When a freestanding sheet of ordered TaSe0.5S1.5 is calculated with PBE (remark: doubtful: it includes the strain energy of another functional's geometry), the mixing enthalpy ΔH_mix with respect to TaS2 and TaSe2 in the same 2D structure is -3.363 meV per atom.